Simulation summary

| compound | symmetry | theory | mean bond length between the Hf site and its 16 nearest neighbours [Å] |
|---|---|---|---|
| MoCr2WHf2 | C2/m | r2SCAN | 3.067 |
| HfScCu2Si2 | P21/m | r2SCAN | 3.006 |